Q: What does PBEsol give for Al2B4P5N (Cm) (remark: doubtful: it includes the strain energy of another functional's geometry)?
A: The energy relative to the composition-weighted average of Al6P5N and B6P5N in their P31m forms is 76.87 meV/atom.